Computed values

* tungsten (space group #229), ordered alloy with Rh on 1 of 16 W sites, neutral W15Rh cell of symmetry Pm-3m, in tension along [100], other stresses relaxed: r²SCAN distance between the W-W neighbours that the load stretches most (at 12.5% tensile strain) 3.627 Å, distance between the W-W neighbours that the load stretches most (at 13.9% tensile strain) 3.667 Å, distance between the W-W neighbours that the load stretches most (at 15% tensile strain) 3.701 Å, distance between the W-W neighbours that the load stretches most (at 16.2% tensile strain) 3.715 Å, distance between the W-W neighbours that the load stretches most (at 17.5% tensile strain) 3.720 Å